Simulation summary

Formula & Symmetry & Method & Frequency of the highest polar LO mode [cm⁻¹] \\
\hline
Y4MnSe7 & Cm & r2SCAN+rVV10 and HSE06 & 253 \\
K$_2$CuAs & Cmcm & r2SCAN and r2SCAN+rVV10 & 292 \\
monoclinic ScOF & - & r²SCAN & 733 \\
ilmenite-type CuVO$_3$ & R$\bar{3}$ & r²SCAN & 711 \\
Nb2Se9 & P-1 & r2SCAN and r2SCAN+rVV10 & 326 \\
BaMg$_2$O$_3$ & Immm & r²SCAN & 629 \\
AgCuF$_6$ & R$\bar{3}$ & r2SCAN and HSE06 & 611 \\
Al(SeO4)F & C2/c & r²SCAN & 1017 \\
Rb$_2$Cd(SeO$_3$)$_2$ & R$\bar{3}$m & r²SCAN & 814 \\
Sr$_6$GeO$_8$ & Fm$\bar{3}$m & r²SCAN & 516 \\
HfF4 & P42/m & r²SCAN & 648 \\
FeZnAgF6 & P-31c & r2SCAN+U and HSE06 & 544 \\
NbVO$_4$ & I4$_1$md & PBEsol+U & 749 \\
double perovskite NaLaFeWO$_6$ & - & r2SCAN+U and HSE06 & 892 \\
K$_2$AlF$_5$ & P4/mmm & r²SCAN & 702 \\
Y$_2$MgSnO$_6$ & R3 & r²SCAN & 669 \\
CaBiO$_2$Cl & P2$_1$/m & r²SCAN & 621 \\
Ti2Ni2InSb & I-42d & r²SCAN & 286 \\
Dy2VO5 & P21/c & r2SCAN+U and HSE06 & 862 \\
Ge$_2$VO$_6$ & C2/c & r2SCAN+U and HSE06 & 1002 \\
Te$_2$O$_5$ & P2$_1$ & r²SCAN & 827 \\
CuMg2(PO4)2 & P-1 & r2SCAN and HSE06 & 1203 \\
Sr$_3$Ta$_2$O$_8$ & C2/c & r²SCAN & 777 \\
Mg$_4$MnTe$_4$S & I$\bar{4}$ & r2SCAN+rVV10 and HSE06 & 346 \\